Simulation summary

orthorhombic Ag3AuPd4Sc4 (Imm2, no. 44) was studied in r²SCAN, where its average bond length from Au to its 10 closest atoms equals 2.887 Å.